Crystal & Space group & Method & Remark & Result \\
\hline
AgBC4As4 & P-43m & DFT-LDA & - & electron band mass 1.33 m_e \\
TiFeSe2F2 & Pm & HSE06 hybrid DFT & doubtful: it includes the strain energy of another functional's geometry & E_f -1.83 eV atom⁻¹ \\
KUF6 & R-3 & GGA-PBEsol & - & elastic stiffness coefficient c44 4.36 GPa; maximum atom-resolved spin moment 1.068 Bohr magnetons; Poisson's ratio (Hill) 0.279; longitudinal wave velocity of the polycrystalline aggregate 2.163 km/s; shear sound speed (polycrystalline) 1.198 km/s; Debye temperature derived from elastic moduli 156.4 K \\
SeTe4Zn5 & Cm, No. 8 & GW (G0W0@r2SCAN) & - & calculated lowest direct bandgap 2.339 eV \\
Hg2Sn2TeSSe2 & Cm & rev-vdW-DF2 & - & average DOS within approximately ±0.2 eV of the Fermi level 0.242 states/eV per atom \\
C16H10HgN4S4 & C2, No. 5 & rev-vdW-DF2 & - & calculated E_gap 2.48 eV \\
NiAuCuIn & P4222 & DFT-LDA & - & average DOS within approximately ±0.4 eV of the Fermi level 0.426 states/eV per atom \\
Al6As7B & R3m, No. 160 & HSE06 hybrid DFT & doubtful: it includes the strain energy of another functional's geometry & E_f -0.46 eV atom⁻¹ \\